First-principles data

formula; space group; system; functional; remark; result
titanium at the Σ3 (112)[1-10] symmetric tilt grain boundary in fcc copper; -; ground-state solute position, one solute per 0.63 nm² of boundary; DFT (r2SCAN); -; "closest Ti-Cu separation at the solute atom 2.51 Å; net Bader charge of the Ti solute 1.42 e; Hirshfeld-partitioned magnetic moment of solute Ti 0.00 μ_B; volume of the Voronoi polyhedron around the Ti solute 13.2 Å³"
H2S adsorbed on GaAs(100)-(2×2), ending in As-S pairs; -; coverage 0.78 per nm², intact; HSE06-D3//r2SCAN+rVV10; not checked against measurements; adsorbate binding energy E_b (more negative = stronger binding) -0.46 eV
gas-phase dissociative ionization e⁻ + Te(NH2)(NEtMe) → Te(NH2)⁺ + NEtMe + 2 e⁻; -; -; B2GP-PLYP-D3(BJ)//ωB97X-D3(BJ); "not checked against measurements; a ground state's spin is unsure"; thermodynamic threshold energy at 0 K 9.93 eV
slab of GaN with Si₃N₄-covered polar faces; -; "Ga atom (bonded to 3 N at 1.92 to 1.98 Å; 1.8 Å from the defect's centre; 0.8 Å into the GaN from the interface at the Ga face (0001) of GaN) at an N vacancy (charge 0; spin moment 1 μB; 1.4 Å into the GaN from the interface at the Ga face (0001) of GaN) in a stack"; PBEsol ΔSCF on HSE06 geometries; "atoms' shifts narrowly missed their lab check; one small model of the interface"; initial-state component of the Ga 2p binding-energy shift, referenced to the average peak position inside the pristine GaN 0.38 eV
Si₀.₅Ge₀.₅(100)-(2×1), with one Cl on each dimer atom; -; etch step Cl2(g) → Cl (held as an anion, near the surface but with no covalent bond to it) + Cl (on the site's own Si and its neighbour Ge), with the surface's Si-Ge (the named bond) parted (the first reaction of Cl2 near the Si-Ge dimer bond of (*Ge)(*GeCl)(*Si)SiCl), 1.22 nm² surface cell; r2SCAN+rVV10; one random arrangement of the alloy; "ΔE_ZPE for the barrier measured from the adsorbed state -0.01 eV; change in zero-point energy from the separated reactants to the transition state 0.00 eV; zero-point vibrational energy correction to the adsorption energy before reaction 0.01 eV; change in zero-point energy from the separated reactants to the product 0.03 eV"
interstitial O at the tetragonal MoSi₂(110)/Ti-terminated TiN(111) interface; -; 1 solute per 0.71 nm², 4:9 surface unit cell match, twist angle 0.1°, TiN strain 0.9% and 0.6%; DFT (PBEsol); "the same calculation in r2SCAN missed its lab check; an idealized interface, with no sites tried inside the TiN; the conductor would break within itself first"; Rice-Wang ΔW_sep per solute, solute retained on the cleaved MoSi₂ surface (< 0 embrittling) -0.81 eV
reaction CoCp(CO)* → Co(Cp)* + CO* on Co/Si-terminated CoSi2(110); -; -; RPBE//rev-vdW-DF2; -; intrinsic activation energy of the surface step, from the adsorbed reactant 0.61 eV
PH₃ on a β-Si₃N₄(0001) substrate with NH₂ and NH areal densities of 6.0 and 6.0 nm⁻², respectively; -; adsorbed as the whole molecule, 0.67 per square nanometre; r2SCAN+rVV10; -; "distortion energy of the surface on adsorption 0.01 eV; adsorbate strain energy (distortion/interaction analysis) 0.00 eV; interaction energy of the strained adsorbate and surface in the distortion/interaction analysis -0.26 eV; E_ads,nl (nonlocal dispersion part of the adsorption energy) -0.14 eV; change in zero-point energy upon adsorption 0.04 eV; highest harmonic wavenumber of the adsorbate 2419 cm^-1"
tetragonal GeSi₃; P-4m2; erbium dopant on a silicon site (Er_Si), ordered alloy, Wyckoff 2g, site coordination 2 Si + 2 Ge, d_avg = 2.38 Å; DD-RSH-CAM; "a further charge may be stable; this method missed its lab check"; "maximum stable charge state 1 e; lowest stable charge state -1 e"
CCH2OH adsorbed on Ru(0001); -; -; RPBE//rev-vdW-DF2; the same calculation in rev-vdW-DF2 missed its lab check; E_form (ref. CH₄(g), H₂O(g), H₂(g)) 2.78 eV
bare (0001) surface of α-Al₂O₃; -; ordered monolayer of the carboxylic acid C13H23F3O2 (R-COOH → RCOO* + H*, R = 12,12,12-trifluorododecyl, H* on a surface anion); r2SCAN+rVV10 on rev-vdW-DF2 geometries; "this kind of calculation missed its lab check; at one density or more, includes a rearrangement of the surface; at one density or more, a surface atom has sunk, which raises the work function, and another form may be as low"; surface coverage that minimizes the energy per molecule (out of 2.56, 3.41 and 3.83) 3.83 molecules/nm²
the gas-phase dissociative ionization e⁻ + Lu(OH)2 → Lu(OH) + OH⁺ + 2 e⁻; -; -; CCSD(T)//ωB97X-D3(BJ); not checked against measurements; thermodynamic threshold energy at 0 K 17.35 eV